crystal, system, theory, zero-point energy [eV]
gaseous OsH3, name: osmium trihydride, ωB97X-D3(BJ), 0.556